Compound  Symmetry  System  Method  Surface energy σ [J m-2]
LiSr15(O2)16  No. 8  (11-1) surface  r2SCAN  0.69